Within r2SCAN+SOC, Si substituting for Ga (site 1 of 3) in Ca3Ga5 in P21/m (1 in 20) is found to have an electronic DOS in a window of about ±0.4 eV centered on the Fermi energy of 0.265 states/eV per atom.
Within DFT (PBEsol), the (110) In2GeSTe2 surface in No. 107 (5.9 Å slab) is found to have a computed energy gap of 0.00 eV.